Calculated properties

diamond cubic Si (Fd-3m), Ge on Si's site next to N on Si's site, charge 0, spin 1/2, about C3v symmetry, nucleus: Si with 4 Si at 2.35 Å, 3.77 Å from the atom with the most spin, mean of 3 alike | PBEsol on HSE06 geometries (remark: sensitive to the k-mesh) | Voronoi spin population of the atom 0.034 electrons